We ran r2SCAN on Rb2Mg3HgF12 (space group R-3m) and found that its mh (∥ ab) is 3.5 m₀.
We ran r²SCAN+U on modified spinel Co2SiO4 and found that its stiffness coefficient c11 is 330 GPa, its stiffness coefficient c12 is 130 GPa, its stiffness coefficient c13 is 136 GPa, its stiffness coefficient c22 is 338 GPa, its stiffness coefficient c23 is 126 GPa and its stiffness coefficient c33 is 273 GPa.